DFT results

crystal & system & functional & mean Bader charge of Be [e] & mean Bader charge of Hf [e] & mean Bader charge of O [e] \\
\hline
Pca2₁ HfO$_2$ with 3.12% Be on cation sites, compensated by vacancies on 1.56% of O sites & (111) film at 0% biaxial strain, one quasi-random Hf31BeO63 cell & r2SCAN+rVV10 & 1.76 & 2.73 & -1.37 \\